Computed values

| compound | symmetry | case | theory | remark | result |
|---|---|---|---|---|---|
| the reaction CoCp2(g) + Si2H6(g) → CoSi2(s) + 5 C2H2(g) + 3 H2(g) | - | - | RPBE//rev-vdW-DF2 | this method missed its lab check, putting depositions too far uphill | ΔE_elec of reaction 7.75 eV; reaction free energy at 200 °C with each gas at 1 bar 3.15 eV; reaction free energy at 300 °C with each gas at 1 bar 2.30 eV; reaction free energy at 400 °C with each gas at 1 bar 1.44 eV |
| non-crystalline In–Ga–Zn oxide with [In]:[Ga]:[Zn] = 3:2:1 | - | O atom (bonded to 2 In and 2 Ga; 3.22 Å from the defect) at an O vacancy (charge +2; the missing O was bonded to 1 In and 2 Ga; nearest metals Ga at 1.9 Å, Ga at 2.1 Å, In at 2.1 Å, In at 3.3 Å and Ga at 3.5 Å) | r2SCAN | not checked against measurements; a learned potential made the glass; includes a lasting rearrangement of the glass; without the cell's charged background, about 0.2 eV higher per unit of positive charge; with the core hole its sign may differ | O 1s XPS binding energy shift (initial-state approximation) referenced to the mean of all O sites in the defect-free film 0.45 eV; defect-induced initial-state shift in the O 1s binding energy of the same atom 0.09 eV |
| bare monoclinic ZrO2(001) | - | Cl atom (in ClMoO2; bonded to Mo) of reacted MoO2Cl2 (split into ClMoO2 (on O and Zr) and Cl (on Zr)), coverage 0.93 per nm² | r²SCAN ΔSCF on r²SCAN+rVV10 geometries | not checked against measurements; the surface is metastable, as it has a lower form; other products may be lower | Cl 2p3/2 core-electron binding energy shift (ΔCEBE) relative to Cl bound to Mo in an isolated MoO₂Cl₂ molecule -1.74 eV; initial-state contribution to the chlorine 2p3/2 chemical shift from chlorine bonded to molybdenum in MoO₂Cl₂ vapour -0.27 eV; Cl 2p3/2 core-level shift minus its initial-state part, relative to Cl bonded to Mo in gas-phase MoO₂Cl₂ -1.47 eV |
| oxygen interstitial close to the amorphous HfO₂/amorphous InGaZnO₄ interface | - | interface 1, depth 3.8 Å (a-HfO₂), coordinated by 3 Hf at charge +2 and by 1 Ga, 2 Hf, 1 In at charge -2 | TASK | one site in one model; the defect moves or rebonds away from this site; not converged with the cell's size; the same calculation in HSE06 missed its lab check | thermodynamic transition level ε(+2/0) relative to the valence band maximum of amorphous InGaZnO₄ 0.46 eV |
| 1H-WS₂ monolayer (free-standing) with two nearest-possible S vacancies on opposite faces, plus one N atom | - | - | RPBE-D3(0) on r²SCAN+rVV10 geometries | r2SCAN+rVV10 missed the one such barrier measured; bonds of the sheet break open; only between two bound sites, not for getting free; leaving the opening costs more; partly strain, at r2SCAN+rVV10's lattice constant | barrier to cross the sheet from the site where it first adsorbs 0.38 eV |
| Ru(PhEt)(chd) adsorbed on Ru(10-15) precovered with 1.2 PhEt per nm² | - | 1.69 nm² cell, PhEt: ethylbenzene, chd: 1,3-cyclohexadiene | optB88-vdW//rev-vdW-DF2 | the same calculation in rev-vdW-DF2 missed its lab check on clean surfaces; an adsorbate's ring lies on the surface, and has nearly left its metal | adsorption energy, with more negative values meaning stronger binding -5.21 eV |
| HfO₂ | Pca2₁ | magnesium atom occupying a hafnium lattice site adjacent to a titanium atom occupying a hafnium lattice site, charge -1, spin 1/2, about C1 symmetry, nucleus: Ti with 7 O at 1.78 to 2.52 Å, part of the defect, 3.53 Å from the atom with the most spin | DD-PBE0 on HSE06 geometries | transition-metal guests' couplings missed their lab check; this charge is never the stable one; the electron may be partly the host's own | isotropic hyperfine parameter a for ⁴⁷Ti 0.03 MHz; dipolar hyperfine constant T for ⁴⁷Ti (A∥ = a_iso + 2T) -0.08 MHz |
| TaN | P-6m2 | Cl migration by the interstitial mechanism, at rest Cl takes a site of N and pushes that atom out, in the slowest direction, within the (001) plane | PBEsol + harmonic transition-state theory on rescaled r²SCAN geometries and vibrations | not checked against measurements; the small cell strains the interstitial, raising its energy; the small cell strains the saddle, raising its energy; a lower path may have been missed; most of the impurity would be trapped at vacancies, so a measured diffusivity would be lower; reaching this path from the most stable site may cost more | log10 of the diffusion coefficient in m²/s at 100 °C -62.2; log10 of the diffusion coefficient in m²/s at 400 °C -37.4; log10 of the diffusion coefficient in m²/s at 800 °C -25.9; activation energy for diffusion from the Arrhenius slope at 400 °C 4.12 eV; log10 D0 (D0 in m²/s, T = 400 °C) -6.6 |
| hydroxyl-terminated β-Ga₂O₃(010), 5.8 terminal OH and 5.8 bridging OH per nm² | - | reaction O-H* + Ti(NMe2)4 → O-Ti(NMe2)3* + HNMe2 (first ligand exchange), 1.37 nm² slab cell | r²SCAN+rVV10 | not checked against measurements | adsorption energy before reaction (negative if bound) -1.18 eV; overall reaction energy, from separated reactants to separated products -1.39 eV; reaction energy from separated reactants to separated products, best site found -1.62 eV; energy of reaction from isolated reactants to adsorbed products, before any product desorbs -1.88 eV; desorption energy E_des (gaseous product) 0.49 eV |
| reaction Al(Me-amd)(C2H5)* → Al(C2H5)* + Me-amd* on Al/Cu-terminated η2-CuAl(001) (axes b < c < a) | - | Me-amd: N,N'-dimethylacetamidinate | r²SCAN+rVV10//rev-vdW-DF2 | the same calculation in rev-vdW-DF2 missed its lab check | reaction barrier measured from the adsorbed reactant 1.14 eV |
| clean Mo(110) | - | band of the symmetric Mo-Si stretch of SiH bonded to three Mo (one mode per cell) at the reacting site after the step SiH4 → SiH3* + H*, lateral cell size 1.1 nm² | PBEsol | not checked against measurements; the product may have lower forms | IIR per cell (E ⊥ surface) 2.7 km/mol |
| a Si vacancy near the interface of Si3N4 on Si(111) | - | 4.6 Å into the Si from interface 1, at a site bonded to 4 Si, Fermi level at the VBM of Si, against Si | HISS | one site in one model; a nearby site is lower; a lower state of another sort isn't counted; not converged with the cell's size; not checked against measurements | E_form(q = -2) 6.93 eV |
| H in place of one Si atom in the top plane of the Si-terminated ZrSi2(021) surface | - | axes c < a < b, H sits at the side of the vacancy, whose formation is included | RPBE on rescaled rev-vdW-DF2 geometries | the same calculation in rev-vdW-DF2 missed its lab check on pure metals | H-for-Si substitution energy vs. ½ H₂(g) and bulk Si 0.02 eV; ΔE_seg (this site minus the equivalent site at 5.6 Å depth) -1.58 eV |
| initially clean buckled-dimer Si(100)-p(2×2) with 13.5 F atoms added per nm² | - | one impact of a neutral 50 eV Ar atom, incident at 55° from the normal, on a line that passes 1.98 Å from F 1.0 Å above the top and 0.81 Å from F 0.9 Å above the top, slab at 0 K, at the moment of the greatest force on the projectile | r2SCAN | not checked against measurements; one trajectory, not a mean | relative potential energy (reference: substrate at rest, projectile far from the surface) 13.38 eV |
| beta-Si3N4 | P63/m | C on Si's site, net spin 0 μB at charge -2 and 1 μB at charge -3 | DD-r²SCAN | one charge is never the lowest (negative U); one vibration describes it poorly; the carrier changes its orbital on the way; from an extrapolated curve; such barriers missed their lab check, and real ones can be far lower | classical barrier to electron trapping by the defect in charge state -2, from configuration-coordinate curves 0.76 eV; Marcus barrier height for electron trapping at the defect with charge -2 0.19 eV |
| interstitial hydrogen in amorphous indium zinc oxide (In:Zn = 2:1) | - | 168-atom supercell, sample 6 | DD-PBE0 + transition-state theory with r²SCAN prefactors | a learned potential made the glass; the activation energy is too high, to judge by measurements; corrected for the glass's own relaxation | activation energy of diffusion for the defect in the +1 charge state, 100–400 °C 0.88 eV; log10 of the pre-exponential factor of the diffusion coefficient in cm²/s, q = +1, from 100 to 400 °C -2.3 |
| 5-fold site on the ScF₃(100) surface | - | reaction ScI* + F* + HI(g) → ScI2* + HF(g) at a top Sc atom (originally bonded to 5 F), lateral cell area of 1.62 nm² | RPBE//r²SCAN+rVV10 | not checked against measurements; a state may be metastable; includes a rearrangement of the surface | reaction energy of the ligand uptake step 0.84 eV |
| reaction of TaF₅ with CH₃SH to form Ta(CH₃S)F₄ and HF in the gas phase | - | - | ωB97M-V//ωB97X-D3(BJ) | this method missed its lab check on transition metals' reaction enthalpies | enthalpy change from reactants to products at 298 K 66.7 kJ/mol; ΔG_rxn (100 °C, 1 bar) 71.4 kJ/mol; ΔG_rxn (200 °C, 1 bar) 72.8 kJ/mol; ΔG_rxn (300 °C, 1 bar) 74.1 kJ/mol; ΔG_rxn (400 °C, 1 bar) 75.3 kJ/mol |
| amorphous In-Ga-Zn oxide (In:Ga:Zn = 1:1:4) | - | Zn atom (bonded to 4 O; 3.73 Å from the defect) at an O vacancy holding one H (charge -1; as H on metal; the missing O was bonded to 1 In, 1 Ga and 2 Zn; nearest metals Ga at 1.9 Å, Zn at 2.1 Å, In at 2.4 Å, Zn at 2.6 Å and In at 3.3 Å) | HSE06 on r²SCAN geometries | such values missed their lab check; a learned potential made the glass; it may ionize in a larger cell; metals trap two of the electrons, and in HSE06 such forms are almost never as stable as charge +1 | ⁶⁷Zn quadrupolar coupling constant C_Q 24.8 MHz |
| Si0.5Ge0.5(100)-(2×1), with one H on each dimer atom | - | etch step (*Ge)(*Si)(*SiH)GeH + HCl(g) → (*Ge)(*Si)GeHCl + *SiH2 (HCl breaking the Ge-Si dimer bond), at the Ge that starts bonded to H at 1.54, Si at 2.40, Si at 2.46 and Ge at 2.44 Å, whose 2.46 Å bond breaks, 1.22 nm² cell | transition-state theory on rev-vdW-DF2//r²SCAN+rVV10 | r2SCAN+rVV10 missed its lab check on barriers; a lower path may exist; one random arrangement of the alloy | decadic logarithm of the barrier-crossing frequency per vacant site in s⁻¹ from the gas at 1 Torr and 25 °C -15.7; decadic logarithm of the barrier-crossing frequency per vacant site in s⁻¹ from the gas at 1 Torr and 250 °C -7.6; decadic logarithm of the barrier-crossing frequency per vacant site in s⁻¹ from the gas at 1 Torr and 600 °C -3.1; log10 of the rate constant in s⁻¹ for passage from the adsorbed state through the TS at 25 °C -9.9; log10 of the rate constant in s⁻¹ for passage from the adsorbed state through the TS at 250 °C -0.5 |
| oxidation of the Ge–Si bond in Ge(OSiH₃)₃-SiH₃ (a cluster model of SiGe beneath its native oxide) by HO₂⁻ in aqueous solution | - | microsolvated by 3 additional H2O, c(etchant) = 1 mol/L, oxidation in multiple steps | ωB97M-V/C-PCM//B3LYP-D4 | this method missed its lab check; another path, with a much lower barrier, may be taken instead; ωB97M-V's barriers for Ge and SiGe are far above those from measured etch rates | Gibbs free energy barrier at 25 °C (largest rise from the reactants or any preceding minimum, including off-path minima) 63.2 kJ/mol; log10 of the Eyring rate constant per bond (s⁻¹) at 25 °C and 1 M etchant 1.7 |
| Mo₂N | I4₁/amd | isolated 1.12 nm thick (101) slab, atomic layers: 18, termination: Mo on both faces, as-cut spacing to next Mo/N layer: 0.94 Å | PBEsol on rescaled r²SCAN geometries | not checked against measurements | per-atom excess energy E_exc vs. bulk (0 K) 0.400 eV per atom; excess energy normalized by the nominal surface area at 0 K 3.05 J/m2 |
| [Al(C₁₀H₁₃N₂O₈)(H₂O)] in aqueous solution | - | octahedral, singlet, ligand bound by 2 amine N and 3 carboxyl O, protonated at carboxyl O; ligand, in any protonation state: ethylenediaminetetraacetate | B3LYP-D4/C-PCM with no outer waters | - | maximum harmonic frequency ω_max 3772 cm⁻¹ |
| alpha-quartz SiO₂ | P3₂21 | carbon atom occupying a silicon lattice site adjacent to a vacant oxygen site, spin state with total moment 1 μB for defect charge +1 and 0 μB for defect charge 0, metastable form of the defect at charge +1 | DD-r²SCAN + one-dimensional multiphonon theory with HSE06 coupling | one charge is never the lowest (negative U); one vibration describes it poorly; from an extrapolated curve; such values missed their lab check badly, and real capture can be far faster | direct multiphonon hole capture cross-section at room temperature, charge state 0 4.6e-17 cm² |